formula	space group	case	method	density of states within about 0.4 eV of the Fermi energy [states/eV per atom]
TaSi2	P3112	point defect W_Si, 1 out of 18	HSE06 hybrid DFT	0.266